Computed values

## CuInTe2 in I-42d, -3% uniaxial strain along [100]
PET-OMAD-S (machine-learned potential) results
lowest Γ-point phonon frequency excluding acoustic modes (imaginary reported as negative): 45.29 cm⁻¹

## F1 H2 Na3 in P-3m1
PET-MAD-S 1.6 (machine-learned potential) results
elastic stiffness c44: 25.05 GPa
Poisson's ratio ν_H in the Hill approximation: 0.154
polycrystalline longitudinal elastic wave velocity v_l: 5.656 km s⁻¹
S-wave velocity of the polycrystalline material: 3.616 km s⁻¹
elastic-constant Debye temperature T_D: 503.6 K

## MgGeN2 in R3m
DFT (r2SCAN) results
cell parameter a: 3.199 Å
unit-cell edge length c: 16.15 Å
density ρ: 4.349 g/cc
average nearest-neighbor distance: 1.874 Å
d_min(Ge–first shell): 1.757 Å
longest Ge bond length in the first coordination shell: 1.757 Å
experimental value: MgGeN2 (Pna21): density = 4.41 g/cm³ (X-ray density, X-ray powder diffraction)

## W4Mo3 in R-3m
MACE-MPA-0 (machine-learned potential) results
elastic stiffness c44: 153.1 GPa
Poisson's ratio ν_H in the Hill approximation: 0.322
polycrystalline longitudinal elastic wave velocity v_l: 5.883 km s⁻¹
S-wave velocity of the polycrystalline material: 3.015 km s⁻¹
elastic-constant Debye temperature T_D: 400.1 K

## Al2 As1 Ga2 Sb3 in P3m1, -1% isotropic strain within the (11-20) plane
DFT (PBEsol) results
remark: without LO-TO splitting
highest Γ-point phonon frequency: 334 cm⁻¹

## Ag2 Ge1 Mg1 S4 in P-42m
DFT (PBEsol) results
cell volume per atom: 22 Å3/atom

## Br2 S1 Sr2 in R-3m
HSE06+D3 results
cell parameter a: 4.391 Å
unit-cell edge length c: 29.77 Å
density ρ: 3.679 g/cc
average nearest-neighbor distance: 3.025 Å

## Mg3ZnO4 in Cmmm, at 4 GPa
hybrid DFT (HSE06) results
calculated E_gap: 5.5 eV